First-principles data

When AuAlTe2 (I-42d) is calculated with r2SCAN meta-GGA, the lowest optical phonon at the zone centre (negative if imaginary) is 19.21 cm⁻¹. We ran PET-OMat-S (machine-learned potential) on tetragonal RhIrCu6 (No. 123) and found that its lowest optical phonon at the zone centre (negative if imaginary) is 98.76 cm⁻¹. When hexagonal Hf2Ta3NbN6 (No. 187) is calculated with PET-OMAD-S (machine-learned potential), the lowest optical phonon at the zone centre (negative if imaginary) is 62.82 cm⁻¹. We ran PET-MAD-S 1.6 (machine-learned potential) on cubic Li2AuBr (No. 225) and found that its lowest optical phonon at the zone centre (negative if imaginary) is -34.69 cm⁻¹. When orthorhombic HgSnSe (No. 67) (+2% equibiaxial strain in (001)) is calculated with DFT-LDA, the lowest optical phonon at the zone centre (negative if imaginary) is -53.68 cm⁻¹. When BaMgZnGa2 (I-4m2) (+2% uniaxial strain along [110], other dimensions held) is calculated with MACE-MPA-0 (machine-learned potential), the lowest optical phonon at the zone centre (negative if imaginary) is 65.50 cm⁻¹. When orthorhombic Ga2SSe2 (No. 44) is calculated with DFT (PBEsol), the lowest optical phonon at the zone centre (negative if imaginary) is 79.04 cm⁻¹, the mean electronic relative permittivity is 7.483 and the long-wavelength refractive index (mean over directions) is 2.736. We ran r2SCAN meta-GGA on tetragonal Ti3W2V (No. 123) (remark: not the ground state; doubtful) and found that its lowest optical phonon at the zone centre (negative if imaginary) is 59.78 cm⁻¹. We ran MACE-MPA-0+D3(BJ) (machine-learned potential) on tetragonal Cs2NaTaSe4 (No. 121) and found that its lowest optical phonon at the zone centre (negative if imaginary) is 30.99 cm⁻¹. When Sr2LaNbO6 (I4/m) is calculated with SevenNet-l3i5 (machine-learned potential), the lowest optical phonon at the zone centre (negative if imaginary) is -132.2 cm⁻¹. When cubic MgO (No. 225) (uniaxially strained by -0.8% along [110]) is calculated with r2SCAN meta-GGA, the lowest optical phonon at the zone centre (negative if imaginary) is 389.6 cm⁻¹. We ran SOGGA on tetragonal PtPdPb4 (No. 123) and found that its lowest optical phonon at the zone centre (negative if imaginary) is 42.77 cm⁻¹. When orthorhombic Ca2MgTe2S (No. 71) is calculated with DFT (PBEsol), the lowest optical phonon at the zone centre (negative if imaginary) is -148.5 cm⁻¹, the mean electronic relative permittivity is 6.675 and the long-wavelength refractive index (mean over directions) is 2.584. When rhombohedral Ba6MgZnSe8 (No. 155) is calculated with HSE06 hybrid DFT, the lowest optical phonon at the zone centre (negative if imaginary) is 47.93 cm⁻¹. We ran r²SCAN+D3(BJ) on monoclinic Sn3S4Se2 (No. 12) and found that its lowest optical phonon at the zone centre (negative if imaginary) is 52.23 cm⁻¹. When hexagonal InGaBP3 (No. 186) (-3% equibiaxial strain in (0001)) is calculated with PET-OMAD-S (machine-learned potential), the lowest optical phonon at the zone centre (negative if imaginary) is 40.71 cm⁻¹.